DFT results

DFT (PBE) run on CaZnO2 (P3m1) finished: lowest optical phonon at the zone centre (negative if imaginary) = 106.4 cm⁻¹, mean electronic relative permittivity = 4.131, long-wavelength refractive index (mean over directions) = 2.032
DFT (PBEsol) run on MgGeP2 (Pna21) finished: computed band gap = 1.32 eV; vs measured: MgGeP2 (sphalerite, F-43m): band gap 2.0 eV
MS2 run on SnGe3Te4 (Cm), -1% biaxial strain in the (001) plane finished: hole mass (harmonic mean over directions) = 0.182 m_e
MACE-MPA-0 (machine-learned potential) run on Y2PTe2O (P-3m1) finished: lowest optical phonon at the zone centre (negative if imaginary) = 66.47 cm⁻¹
DFT (PBE) run on monoclinic InGaO3 (C2/m), at 10 GPa finished: mean electron mass = 0.22 m_e
optB86b-vdW+U run on Mn3CdSe4 (P3m1), +2.4% biaxial strain in the (0001) plane finished: largest spin moment on one atom = 4.604 μB
DFT (PBEsol) run on Ca2Mg4AsBi3 (P3m1) finished: hole mass (harmonic mean over directions) = 0.132 m_e
PET-OMAD-S (machine-learned potential) run on NbTaC2 (P3m1) finished: elastic constant C44 = 186.7 GPa, Poisson's ratio (Hill average) = 0.285, longitudinal speed of sound in a polycrystal = 6.536 km/s, transverse speed of sound in a polycrystal = 3.581 km/s, elastic Debye temperature = 534.7 K